First-principles data

Au$_2$AlCrO$_4$ (No. 164); r2SCAN+U; net spin moment 0.00 Bohr magnetons per atom
orthorhombic Li$_2$NiO$_2$; DFT (r2SCAN); net spin moment 0.00 Bohr magnetons per atom
IrSi$_2$ (No. 225); DFT (r2SCAN); net spin moment 0.00 Bohr magnetons per atom
TlBiSnS$_4$ (No. 51); DFT (r2SCAN); net spin moment 0.00 Bohr magnetons per atom
PdBr2 (C2/c); r2SCAN+rVV10; net spin moment 0.00 Bohr magnetons per atom
SrTeO$_3$ (strontium tellurite) (No. 161); r2SCAN+rVV10; net spin moment 0.00 Bohr magnetons per atom
Co$_3$Fe$_6$Ga$_3$O$_{16}$ (No. 6); r2SCAN+U; net spin moment 1.14 Bohr magnetons per atom
TaSi$_2$ (tantalum disilicide) (No. 139); DFT (r2SCAN); net spin moment 0.00 Bohr magnetons per atom
LiCdVO$_4$ (lithium cadmium vanadate) (No. 63); r2SCAN+U; net spin moment 0.00 Bohr magnetons per atom
POI$_3$ (No. 12); rev-vdW-DF2; net spin moment 0.00 Bohr magnetons per atom
Bi$_4$Te$_2$S (No. 166); DFT (PBE); net spin moment 0.00 Bohr magnetons per atom
Na$_3$Cr$_4$O$_8$ (No. 160); DFT (PBE); net spin moment 0.00 Bohr magnetons per atom
Sc2Mn3Al4 (I4/mmm); DFT (r2SCAN); net spin moment 0.00 Bohr magnetons per atom
FeScF$_8$ (No. 225); r2SCAN+U; net spin moment 0.70 Bohr magnetons per atom
Fe2Co (I4/mmm); DFT (r2SCAN); net spin moment 2.48 Bohr magnetons per atom
KAuS$_2$ (No. 55); DFT (r2SCAN); net spin moment 0.00 Bohr magnetons per atom